DFT results

CsAu2P [I4_1/amd, tetragonal]; r²SCAN+rVV10; formation energy -0.44 eV per atom
Na2Mn5I12 [P2/m, monoclinic], element: I; PET-OMat, harmonic (on a structure that the potential relaxed and DFT didn't); lowest optical phonon at Γ (negative if imaginary) by a learned potential 26 cm⁻¹; highest phonon at Γ without the LO shift by a learned potential 176 cm⁻¹; lowest phonon among the waves that double the cell (negative if imaginary) by a learned potential 9 cm⁻¹; most imaginary phonon (negative, or 0 if there is none) by a learned potential 0 cm⁻¹; top of the phonon spectrum by a learned potential 179 cm⁻¹; mean phonon frequency by a learned potential 85 cm⁻¹